According to r2SCAN meta-GGA, Y4ScIr5 [P4/mmm] has a volume of 19.2 Å³/atom.
According to r2SCAN meta-GGA, CaCdSiO4 [Pnma] has a volume of 13.5 Å³/atom.